Calculated properties

crystal; space group; system; theory; remark; result
bixbyite indium oxide; -; F atom occupying an O lattice site adjacent to a F interstitial, charge +1, spin 1/2, about C1 symmetry, nucleus: In with 6 O at 2.11 to 2.21 Å, 4.52 Å from the atom with the most spin; PBEsol on HSE06 geometries; -; "quadrupole coupling eQVzz/h of ¹¹⁵In -116 MHz; net spin on the atom (in its Voronoi cell) 0.003 electrons"
InGaZnO4; P2/m; Fe on Ga's site, Ga and Zn ordered in rows, charge +1, spin 2, about Cs symmetry, nucleus: In with 6 O at 2.13 to 2.33 Å, 3.66 Å from the atom with the most spin, mean of 2 alike; DD-PBE0 on HSE06 geometries; the sign means little, as η is near 1; quadrupole coupling eQVzz/h of ¹¹⁵In 191 MHz